Calculated properties

| compound | functional | remark | result |
|---|---|---|---|
| gas-phase reaction Al(CH3CH(CH2)CH3)2(MeCp) → Al(CH3CH(CH2)CH3)(CH3CHCH2)(MeCp) + CH3 | rev-vdW-DF2//PBE0-D3(BJ) | not checked against measurements | molar reaction enthalpy at 298 K 311.8 kJ/mol |
| gas-phase silylation reaction NbI5 + SiH4 → Nb(SiH3)I4 + HI | PW6B95-D3(BJ)//ωB97X-D3(BJ) | not checked against measurements | ΔH of reaction at 298 K 83.6 kJ/mol |